First-principles data

Calculations on monoclinic Ba₂SrCu₆Ga₃ in #12 with r2SCAN+SOC yield an E_f of -0.25 eV/atom. Calculations on AlNbO4 in F-43m with DFT-HSE06 yield a lowest zone-center optical phonon frequency (negative if imaginary) of 56.74 cm⁻¹. With DFT-HSE06, we obtain for tetragonal YScAl₂N₄ in #99 a density ρ of 4.619 g/cm³, an average distance from each atom to its closest neighbor of 1.984 angstrom, a lattice constant a of 3.202 angstrom, a cell length c of 8.548 angstrom and a mean Al-site bond distance (CN = 6) of 2.162 angstrom. Calculations on tetragonal Mg₃Cd₃Zn₂O₈ in #99 with DFT (LDA) (remark: doubtful: the gap is so narrow that the bands may be crossed or inverted) yield a calculated direct band gap of 1.382 eV. With DFT-r2SCAN, we obtain for orthorhombic Cd₂Zn₂SeTe₃ in #25 an average electron effective mass of 0.10 m_0. With MS1, we obtain for YZnGa in P63mc (at 4 GPa) a density of states N(E) averaged over approximately EF ± 0.2 eV of 0.181 states/eV per atom. With AM05, we obtain for orthorhombic V₂WMoSi₄ in #25 an E_f of -0.33 eV/atom. Calculations on rhombohedral NbS₂H in #160 with rev-vdW-DF2 yield a hole eff. mass (directional harmonic avg.) of 1.017 m_0, a VRH shear modulus G of 36.69 GPa, an E_VRH of 90.69 GPa, an elastic constant C11 of 230.1 GPa and an elastic constant C12 of 70.70 GPa. With DFT-PBEsol, we obtain for Rb4AlGa3Si2Ge2 in Imm2 (+2.4% uniaxial strain along [001], other dimensions held) a lowest zone-center optical phonon frequency (negative if imaginary) of 43.69 cm⁻¹. With DFT-HSE06, we obtain for cubic NaNbF₆ in #225 (on the lattice of InNbF6) a calculated energy band gap of 7.75 eV. With DFT-PBEsol, we obtain for rhombohedral CdZn₅Se₆ in #160 (remark: without LO-TO splitting) a highest optical phonon frequency at Γ of 240 cm⁻¹. Calculations on tetragonal Cu₃AgCl₄ in #121 (-0.8% biaxial strain in the (001) plane) with GFN1-xTB (tight binding) yield a lowest zone-center optical phonon frequency (negative if imaginary) of 55.76 cm⁻¹. Calculations on tetragonal CaSnP₂ in #122 with DFT-PBEsol yield an E_f of -0.48 eV/atom. Calculations on rhombohedral Zn₂Al₃ in #166 with DFT-PBEsol (remark: without LO-TO splitting) yield a highest optical phonon frequency at Γ of 278 cm⁻¹. With DFT-r2SCAN, we obtain for MgCN2 in P63/mmc (+2.25% shear strain between [1-100] and [11-20]) (remark: doubtful) a c-axis κ_lat at room temperature of 20.12 W/m·K. Calculations on tetragonal TiNb₇ in #123 with r2SCAN+D3(BJ)-ATM yield a mean atomic volume of 17.7 Å^3/atom.